## Ga2SbBi (space group P-4m2), neutral Bi vacancy, 32-atom cell, from the pure elements
DFT-PBEsol results
remark: doubtful
formation energy E_f: 1.98 eV

## Ti6AlAs2 (space group P31m), neutral As vacancy, 27-atom cell, from the pure elements
r2SCAN-L results
remark: doubtful: it includes the strain energy of another functional's geometry
formation energy E_f: 4.26 eV

## MgCdZn4S6 (space group P3m1, trigonal), V_S^{×} (site 4 of 6), 36-atom simulation cell, with respect to the elemental phases
DFT (r2SCAN) results
formation energy E_f: 4.30 eV

## Ba2TiNbO6 (space group Fm-3m, cubic), H_i^{×}, 30-atom simulation cell, with respect to the elemental phases
MS-B86bl results
remark: doubtful: it includes the strain energy of another functional's geometry
formation energy E_f: 2.22 eV

## YbRh2Si2 (ytterbium rhodium silicide) (space group I4/mmm, tetragonal), V_Si^{×}, 25-atom simulation cell, with respect to the elemental phases
DFT (r2SCAN) results
formation energy E_f: 3.46 eV

## In2Ga4PAs5 (space group Cm, monoclinic), V_As^{×} (site 2 of 5), 36-atom simulation cell, with respect to the elemental phases
PBEsol+D3 results
remark: doubtful: it includes the strain energy of another functional's geometry
formation energy E_f: 3.27 eV

## MnSnIn4S8 (space group R3m, rhombohedral), S_i^{×}, 28-atom simulation cell, with respect to the elemental phases
DFT (LDA) results
remark: not the ground state; doubtful: it includes the strain energy of another functional's geometry
formation energy E_f: 0.33 eV

## AgFeI4 (space group I-4, tetragonal), V_Ag^{×}, 30-atom simulation cell, with respect to the elemental phases
SevenNet-l3i5 (machine-learned potential) results
remark: not the ground state; doubtful: it relaxed to a cell whose proportions differ from the given one's by over 8%
formation energy E_f: 0.40 eV

## Ba4Cu3O6Se (space group Im-3m), neutral Se-on-Cu antisite, 28-atom cell, from the pure elements
r2SCAN+D3(BJ)-ATM results
formation energy E_f: 1.03 eV

## ordered Hg0.75Zn0.25Se0.5Te0.5 (space group Pm, monoclinic), V_Hg^{×} (site 2 of 3), 32-atom simulation cell, with respect to the elemental phases
r2SCAN+SOC results
remark: doubtful: it includes the strain energy of another functional's geometry
formation energy E_f: 1.15 eV

## TaPd6Te (space group P4/mmm), neutral Te vacancy, 32-atom cell, from the pure elements
DFT (r2SCAN) results
formation energy E_f: 1.39 eV

## Ni4AlGe (space group Pmc2_1, orthorhombic), V_Ni^{×} (next to 3 Al, 2 Ge and 8 Ni), 24-atom simulation cell, with respect to the elemental phases
hybrid DFT (HSE06) results
remark: doubtful: it includes the strain energy of another functional's geometry
formation energy E_f: 1.07 eV

## TiNbSn4 (space group I4/mcm, tetragonal), V_Sn^{×}, 24-atom simulation cell, with respect to the elemental phases
PET-OMAD-S (machine-learned potential) results
formation energy E_f: 2.00 eV

## Ga2Al2N3As (space group Cm, monoclinic), Al_Ga^{×} (site 4 of 4), 32-atom simulation cell, with respect to the elemental phases
r2SCAN+SOC results
remark: doubtful: it includes the strain energy of another functional's geometry
formation energy E_f: -1.18 eV

## La2IrAu3Al4 (space group P-4m2, tetragonal), Al_Au^{×} (5-fold site), 30-atom simulation cell, with respect to the elemental phases
DFT (r2SCAN) results
formation energy E_f: 1.12 eV

## Ti3SnH (space group Pm-3m, cubic), Sn_Ti^{×}, 35-atom simulation cell, with respect to the elemental phases
DFT (r2SCAN) results
formation energy E_f: 1.03 eV